Calculated properties

Ag2RuSc3 in #123, -1% [001] uniaxial strain; WC; density of states within about 0.2 eV of the Fermi energy: 0.668 states/eV per atom
Sn2Ru2LaCa in #99; PBEsol; density of states within about 0.2 eV of the Fermi energy: 0.657 states/eV per atom; isotropic shear modulus μ (Hill approximation): 32.75 GPa; Hill Young's modulus E_H: 85.15 GPa; elastic stiffness constant C11: 141.7 GPa; elastic stiffness constant C12: 62.91 GPa; elastic stiffness constant C13: 34.87 GPa
WMoSi2C4 in P3m1; WC; density of states within about 0.2 eV of the Fermi energy: 0.388 states/eV per atom
AuSi in Immm; HSEsol; density of states within about 0.2 eV of the Fermi energy: 0.191 states/eV per atom; mean carrier speed at the Fermi energy: 7.893 10⁵ m/s